First-principles data

r2SCAN+rVV10 run on parallel bilayer of CdI2-type ZnCl2 on PtS2 sliding from AbC AbC to AbC BcA stacking, site order bottom to top, uppercase = anion, coherently strained layers (remark: not checked against measurements; rough, as the fitted sliding curve is poor; the shear stress is rough) finished: peak interlayer shear stress (out of AbC BcA stacking) = 311 MPa